Mg-Al compound Mg2Al5 (I4/mmm) by PET-OMAD-S (machine-learned potential) -> cell volume per atom 17.6 Å3/atom
Ta-Co-Ti compound TaCoTi (P3m1), using the TaCoMo cell parameters by AM05 -> magnetic moment 0.08 μB per atom
Ni2Tl2O3F2 (C2/m) by PBE+U -> magnetic moment 0.00 μB per atom
beta-Si3N4 (P63/m), -2.4% equibiaxial strain in (0001), other strain components zero by r2SCAN meta-GGA -> energy difference ΔE with respect to the unstrained lattice 24.75 meV per atom, average in-plane stress (σxx + σyy)/2 (tensile > 0) -16.58 GPa
lanthanum manganese silicide (La2MnSi3) (P6/mmm) by DFT (PBE) -> lattice parameter along the a axis 8.327 Å, cell length c 4.361 Å
InTe (P63/mmc), at 2 GPa by PBE+D4 -> elastic stiffness c33 63.27 GPa, elastic stiffness c44 12.76 GPa
NiCoGeSi (Pm), uniaxial strain ∥ [001]: +2% by DFT (PBEsol) -> distance from Ge to its farthest first-shell neighbor 2.623 Å, strain averaged over the two transverse directions -0.740 %
Li-Au-Ga compound LiAuGa2 (Fm-3m) by SevenNet-0 (machine-learned potential) -> heat of formation -0.34 eV/atom
Li3ZnSn (R3m), +1.2% uniaxial strain along [0001] by DFT (PBEsol) -> average DOS within approximately ±0.2 eV of the Fermi level 0.217 states/eV per atom
ordered Ga0.75Al0.25N (P3m1), +0.5% (10-10) biaxial strain by BLYP+D3 -> mh* (harmonic average over directions) 0.528 m_e
Ca-Fe-Rh compound Ca8Fe3Rh2 (Pm-3m) by DFT (PBE) -> heat of formation 0.29 eV/atom
ordered Ga0.75Al0.25As (R3m), uniaxial strain ∥ [1-100]: +3% by PET-OMat-S (machine-learned potential) -> cell volume per atom 24.1 Å3/atom